- ordered Ba$_{0.75}$Ca$_{0.25}$Se [Pm-3m]: PBEsol average volume per atom 33.1 A^3/atom